## diamond cubic Si [Fd-3m], In on Si's site next to interstitial Si, charge +1, C3v symmetry
RPBE at r2SCAN's lattice results
d(Si–In) at the defect (64-atom host supercell, 1 k-point): 2.543 angstrom